Relaxed structures from a DFT study of the gas-phase abstraction Ir(acac)3 + H → Ir(CH3C(O)CHC(CH2)O)(acac)2 + H2; acac: acetylacetonate

They can include metastable forms and fragments. Learned potentials proposed many of the starting structures.

The reactants' complex (15 C, 22 H, 1 Ir and 6 O atoms, doublet), relaxed in ωB97X-D3(BJ):
44
pbc="F F F"
Ir 0.077 -0.047 0.046
C 3.486 2.276 1.162
H 4.022 3.093 0.661
H 3.113 2.625 2.137
H 4.184 1.446 1.356
C 2.326 1.758 0.346
O 1.672 0.826 0.911
C 2.07 2.318 -0.919
H 2.738 3.115 -1.242
C 1.045 1.958 -1.812
C 0.928 2.679 -3.134
H 0.987 1.944 -3.95
H -0.063 3.155 -3.192
H 1.708 3.44 -3.268
O 0.163 1.059 -1.634
C -0.663 -2.016 3.766
H -1.279 -1.749 4.635
H -1.003 -2.979 3.356
H 0.383 -2.146 4.086
C -0.714 -0.97 2.678
O -0.032 -1.264 1.646
C -1.473 0.197 2.879
H -1.997 0.277 3.832
C -1.628 1.271 1.986
C -2.491 2.445 2.382
H -2.918 2.333 3.387
H -1.888 3.365 2.339
H -3.305 2.552 1.648
O -1.107 1.38 0.831
C -2.897 -2.42 -1.9
H -2.834 -3.323 -2.52
H -3.382 -1.615 -2.473
H -3.527 -2.622 -1.02
C -1.542 -1.941 -1.436
O -1.585 -0.907 -0.698
C -0.389 -2.64 -1.837
H -0.546 -3.511 -2.473
C 0.944 -2.338 -1.505
C 2.053 -3.218 -2.029
H 2.766 -2.599 -2.595
H 2.599 -3.648 -1.175
H 1.681 -4.027 -2.669
O 1.346 -1.372 -0.783
H -3.027 1.839 -1.802
